* monoclinic ZrO2 (space group P21/c), F on O's site next to N on O's site, charge +1, spin 1/2, on the O site with 3 Zr at a mean 2.09 Å and the O site with 3 Zr at a mean 2.09 Å, about C1 symmetry, nucleus: Zr with 6 O at 2.06 to 2.30 Å and 1 N at 2.15 Å, 2.15 Å from the atom with the most spin: PBEsol on HSE06 geometries (remark: this charge is never the stable one; the isotropic part lacks core polarization) axial hyperfine parameter b of ⁹¹Zr (defined by A∥ = a + 2b) -1.70 MHz